{"compound": "non-crystalline In2O3", "system": "O atom (bonded to 4 In; 3.11 Å from the defect) at an O vacancy holding one H (charge +1; as H on metal; the missing O was bonded to 4 In; nearest metals In at 2.3 Å, In at 2.4 Å, In at 2.5 Å, In at 2.6 Å and In at 3.5 Å)", "method": "LAK on r²SCAN geometries", "remark": "such values missed their lab check; a learned potential made the glass", "quadrupole coupling C_Q of ¹⁷O [MHz]": 1.41}
{"compound": "bare MgO (100) substrate", "system": "C atom (bonded to H and 2 C; one of 5 alike) of intact adsorbed aniline, coverage 0.71 per nm²", "method": "PBEsol ΔSCF on r²SCAN+rVV10 geometries", "remark": "not checked against measurements", "core-level C 1s binding-energy shift (relative to C bonded to H and 2 C in gaseous aniline, a mean over 5 such atoms) [eV]": -0.34}
{"compound": "zincblende gallium arsenide", "system": "Ga–O defect pair (Ga_{As}–O_{As}), charge -1, atom: As with 4 Ga at 2.43 to 2.48 Å, 3.9 Å from the defect", "method": "HSE06 ΔSCF on r²SCAN geometries", "remark": "such values missed their lab check; one k-point can split like atoms by about 0.3 eV", "core-level As 3d binding-energy shift (relative to the perfect crystal) [eV]": -0.38}
{"compound": "amorphous In-Ga-Zn oxide (In:Ga:Zn = 1:3:2)", "system": "O atom (of a hydroxyl; neighbours Ga at 1.95 Å (which has 5 O), Ga at 1.99 Å (5 O); H at 0.974 Å; 0.97 Å from the defect) at interstitial H (charge +1; as a hydroxyl; nearest metals Ga at 2.5 Å, Ga at 2.5 Å, Ga at 3.3 Å, Zn at 3.4 Å and Ga at 3.5 Å), 1 eV broadening, energy scale calibrated to ZnO's measured peak", "method": "r²SCAN with a full core hole", "remark": "not checked against measurements; a learned potential made the glass", "peak cross-section of the O K-edge absorption (1st of 2 peaks) [Mb]": 1.63, "peak cross-section of the O K-edge absorption (2nd of 2 peaks) [Mb]": 0.50}
{"compound": "cubic SrTiO3 (Pm-3m) with W on 3.7% of the Ti sites (6.2×10²⁰ cm⁻³)", "system": "periodic array of neutral dopants, at the undoped r2SCAN lattice, no spin-orbit coupling", "method": "LAK on r²SCAN geometries", "remark": "not checked against measurements", "shift of the valence band edge on doping (aligned at the host's cores) [eV]": -0.073, "spectral weight kept by the valence band edge [%]": 99, "share of the valence band edge on W [%]": 0.0, "shift of the conduction band edge on doping (aligned at the host's cores) [eV]": -0.047, "spectral weight kept by the conduction band edge [%]": 70, "share of the conduction band edge on W [%]": 14}
{"compound": "decomposition of surface-bound (CH3)2NNH2 to surface-bound CH3N(CH2)NH2 and H on Ru(0001) with 2.0 coadsorbed CH2CHCHCH2 per nm²", "system": "1.02 nm² cell", "method": "RPBE//rev-vdW-DF2", "remark": "any barrier to entering the layer is left out", "energy of the transition state relative to the gas-phase reactant [eV]": 0.98}
{"compound": "monoclinic HfO2", "space_group": "P21/c", "system": "N on O's site next to Sc on Hf's site, charge +1, spin 1/2, on the O site with 3 Hf at a mean 2.08 Å, about C1 symmetry, nucleus: Hf with 6 O at 2.05 to 2.24 Å and 1 N at 2.22 Å, 2.22 Å from the atom with the most spin", "method": "HSE", "remark": "the isotropic part lacks core polarization", "isotropic ¹⁷⁷Hf hyperfine coupling a [MHz]": -18.9, "axial ¹⁷⁷Hf hyperfine coupling b (A∥ = a + 2b) [MHz]": -0.95}
{"compound": "α-Al2O3", "space_group": "R-3c", "system": "Ca on Al's site next to a vacancy of Al, charge -3, spin 1/2, about C1 symmetry, nucleus: Al with 6 O at 1.79 to 1.99 Å, 1.79 Å from the atom with the most spin", "method": "HSE", "remark": "the isotropic part lacks core polarization", "principal ²⁷Al hyperfine value (smallest in size) [MHz]": -15.6, "principal ²⁷Al hyperfine value (middle in size) [MHz]": -20.0, "principal ²⁷Al hyperfine value (largest in size) [MHz]": -20.5}
{"compound": "wurtzite gallium nitride", "space_group": "P63mc, no. 186", "system": "Li–Si defect pair (Li_{Ga}–Si_{Ga}), in its lowest form at each charge", "method": "DD-r²SCAN", "remark": "not checked against measurements", "lowest principal value of the elastic dipole (positive if it expands the crystal) (charge +1, Fermi level at the valence band top) [eV]": -6.2, "middle principal value of the elastic dipole (positive if it expands the crystal) (charge +1, Fermi level at the valence band top) [eV]": -3.0, "highest principal value of the elastic dipole (positive if it expands the crystal) (charge +1, Fermi level at the valence band top) [eV]": 2.2}
{"compound": "glassy Zr2Al2O7", "system": "one Ne atom, at one cell's bottleneck, in a ring of 4 Al, 1 Zr and 5 O atoms, centred 1.46 Å from the nearest atom of the undisturbed glass, closest contact Ne to O 2.18 Å", "method": "r²SCAN+rVV10", "remark": "a learned potential made the glass; bonds of the glass change", "length of the hop over the barrier [Å]": 4.5, "largest net move of an atom of the glass in the hop over the barrier [Å]": 0.3, "barrier of that single hop from its shallower side (at coarser settings) [eV]": 0.92, "barrier of that single hop from its deeper side (at coarser settings) [eV]": 1.36}
{"compound": "monoclinic zirconium dioxide", "space_group": "P21/c, no. 14", "system": "Ca–vacancy defect pair (Ca_{Zr}–V_{O}), charge +1, spin 1/2, on the O site with 3 Zr at a mean 2.09 Å, about C1 symmetry, nucleus: O with 4 Zr at 2.15 to 2.27 Å, 2.73 Å from the atom with the most spin", "method": "r²SCAN on HSE06 geometries", "remark": "this charge is never the stable one", "quadrupole coupling eQVzz/h of ¹⁷O [MHz]": -0.86, "net spin on the atom (in its Voronoi cell) [electrons]": 0.021}
{"compound": "wurtzite aluminum nitride", "system": "Mg in an interstitial position, neutral, 1e20 defects/cm³", "method": "HSE06 (partly with r²SCAN force constants) + T-matrix and Boltzmann transport", "remark": "the same calculation in r2SCAN missed its lab check", "mean phonon-defect scattering rate (2 THz) [ns⁻¹]": 1.2, "mean phonon-defect scattering rate (3 THz) [ns⁻¹]": 10, "mean phonon-defect scattering rate (4 THz) [ns⁻¹]": 140, "mean phonon-defect scattering rate (6 THz) [ns⁻¹]": 240, "mean phonon-defect scattering rate (8 THz) [ns⁻¹]": 210, "mean phonon-defect scattering rate (12 THz) [ns⁻¹]": 240}